Simulation summary

With HSE06, we obtain for a neutral Sb vacancy defect (v<sub>Sb</sub>) (next to 4 Ga) in InGa<sub>4</sub>As<sub>2</sub>Sb<sub>3</sub> (Cm, monoclinic) (30-atom cell, μ<sub>i</sub> = μ<sub>i</sub>(pure element)) (remark: doubtful: it includes the strain energy of another functional's geometry) an energy of formation of 3.64 eV. With HSE06, we obtain for Ru-site Fe (Fe<sub>Ru</sub>) in Na<sub>4</sub>RuH<sub>6</sub> (R-3c, rhombohedral) (1 of 4 replaced) a substitution energy E<sub>sub</sub> of 1.79 eV. With PET-OMat-S (machine-learned potential), we obtain for a neutral Si vacancy (site 2 of 8) in TiPt4Pd3Si8 (Pm) (32-atom cell, from the pure elements) an energy of formation of 1.02 eV. With r²SCAN+D3(BJ), we obtain for a neutral I vacancy defect (v<sub>I</sub>) in a sheet of YInI<sub>6</sub> (32-atom cell, μ<sub>i</sub> = μ<sub>i</sub>(pure element)) (remark: doubtful: it includes the strain energy of another functional's geometry) an energy of formation of 2.21 eV. With r2SCAN, we obtain for Zr-site Nb (Nb<sub>Zr</sub>) in Zr<sub>2</sub>V<sub>3</sub>W (R-3m, rhombohedral) (25% Nb doping) a near-Fermi-level density of states (DOS, window half-width ≈ 0.4 eV) of 1.295 states/eV per atom. Calculations on a neutral Pt-on-Si antisite (site 1 of 3) in Y2CrPt3Si4 (P-4m2) (30-atom cell) with r2SCAN yield an average nearest-neighbor outward relaxation at the defect site of 0.208 angstrom and a largest displacement magnitude among host-lattice atoms of 0.215 angstrom. Calculations on a neutral S vacancy defect (v<sub>S</sub>) in Cs<sub>2</sub>Al<sub>2</sub>P<sub>2</sub>S (C2/m, monoclinic) (simulation box of 35 atoms) with HISS yield a calculated largest E<sub>g</sub> near the Fermi energy of 1.632 eV and a calculated gap between the highest occupied and lowest unoccupied levels of 1.632 eV. With HISS, we obtain for the K<sub>2</sub>LiScCl<sub>6</sub> (100) surface (I4/m, tetragonal) (thickness t = 3.4 Å) a calculated electronic band gap of 4.43 eV. With LDA, we obtain for Al-site Mo (Mo<sub>Al</sub>) (13-fold site) in Fe<sub>3</sub>Al<sub>2</sub>Si<sub>3</sub> (P-1, triclinic) (1 of 8 replaced) (remark: doubtful: it includes the strain energy of another functional's geometry) a substitution energy E<sub>sub</sub> of 2.07 eV. Calculations on the Ca<sub>2</sub>Ni<sub>3</sub>CuSi<sub>2</sub> (11-20) surface (P3m1, trigonal) (thickness t = 7.9 Å) with HSE12s yield an electron work function of 3.83 eV. With r2SCAN, we obtain for ordered Ta<sub>0.75</sub>Nb<sub>0.25</sub>Pt<sub>3</sub> (Fmm2, orthorhombic) a near-Fermi-level density of states (DOS, window half-width ≈ 0.4 eV) of 0.512 states/eV per atom and a formation energy referenced to the Pmmn phases of TaPt<sub>3</sub> and NbPt<sub>3</sub> of -0.144 meV per atom. With PBEsol, we obtain for the anticotunnite Cs<sub>2</sub>S (001) surface (thickness t = 15.4 Å) a surface formation energy of 0.18 J m-2.